Computed values

ZnEt2 adsorbed on Si0.5Ge0.5(100)-(2×1), with one H on each dimer atom, coverage 0.82 per nm², reacted: split into ZnC2H5 (on Ge) and C2H5 (on Si), 1 Zn-C bond opened by ωB97M-V//r2SCAN+rVV10 (remark: not checked against measurements; one random arrangement of the alloy; other products may be lower) → E_ads for reactive adsorption from the gas phase (negative if exothermic) -1.09 eV
EtOH adsorbed on bare TiN(111), ending in Ti, coverage 1.08 per nm², reacted: split into C2H5O (on Ti) and H (on Ti), 1 O-H bond opened by vdW-DF2 (remark: the same calculation in r2SCAN+rVV10 missed its lab check; other products may be lower) → E_ads for reactive adsorption from the gas phase (negative if exothermic) -4.26 eV
H2O2 adsorbed on bare RuAl(110), coverage 1.00 per nm², reacted: split into 2 × OH (on Al and Ru), 1 O-O bond opened by rev-vdW-DF2 (remark: the same calculation in r2SCAN+rVV10 missed its lab check; other products may be lower) → E_ads for reactive adsorption from the gas phase (negative if exothermic) -4.94 eV
atomic F adsorbed on α-cristobalite SiO2(101) with 4.9 Si-CH3 per nm², coverage 0.61 per nm², reacted: on 1 Si, CH3 came loose from the slab, and in the surface 1 Si-C bond opened by ωB97M-V//r2SCAN+rVV10 (remark: not checked against measurements; other products may be lower) → E_ads for reactive adsorption from the gas phase (negative if exothermic) -2.97 eV
adsorbed SiH3 on bare Rh(111), coverage 1.01 per nm², reacted: split into SiH (on Rh) and 2 × H (on Rh), 2 Si-H bonds opened by vdW-DF2 (remark: the same calculation in r2SCAN+rVV10 missed its lab check) → E_ads for reactive adsorption from the gas phase (negative if exothermic) -3.26 eV
AlMe2Cl adsorbed on bare Si(100), with buckled dimers (p(2×2)), coverage 0.85 per nm², reacted: split into AlCH3Cl (on Si) and CH3 (on Si), 1 Al-C bond opened by r2SCAN+rVV10 (remark: this method missed its lab check; counts from the monomer, though the vapour can be largely dimers; other products may be lower) → E_ads for reactive adsorption from the gas phase (negative if exothermic) -2.81 eV
H2O on aminated m-HfO2(001) with 3.8 nm⁻² of bridging NH2 and 3.8 nm⁻² of bridging OH, coverage 0.95 per nm², reacted: split into OH (on Hf) and H (on N), 1 O-H bond opened by r2SCAN+rVV10 (remark: not checked against measurements; the surface is metastable, as it has a lower form; other products may be lower) → E_ads for reactive adsorption from the gas phase (negative if exothermic) -1.62 eV
MoF6 precursor or reactant on a fluorinated hexagonal wurtzite ZnO(10-10) surface with 11.9 fluorine atoms per nm², coverage 0.75 per nm², reacted: split into MoOF5 (with O from the surface, on Zn) and F (on Zn), 1 Mo-F bond opened by ωB97M-V//r2SCAN+rVV10 (remark: not checked against measurements; the surface is metastable, as it has a lower form; other products may be lower) → E_ads for reactive adsorption from the gas phase (negative if exothermic) -2.08 eV